## α-cristobalite SiO2(101) with 4.9 single silanols per nm², band of the rock of CH3 bonded to N (mixed with the bend of NH bonded to Hf and N; the lower in wavenumber of 2 such; one mode per cell) at the reacting site after the step O-HfCl3* + Me2NNH2 → O-HfCl2(NHNMe2)* + HCl (earlier: HfCl4 binds at O-H and loses Cl as HCl), 1.6 nm² cell
GGA-PBEsol results
remark: such values missed their lab check in r2SCAN+rVV10; the product may have lower forms
harmonic frequency: 1103 cm-1